Calculated properties

[at 0 K, r²SCAN] VO₂F (vanadium dioxide fluoride) (No. 9): largest clamped electro-optic coefficient = 107.70 pm/V, maximum clamped electro-optic figure of merit n³r = 1622.5 pm/V, maximum ratio of clamped n³r to the dielectric constant in the field direction = 44.43 pm/V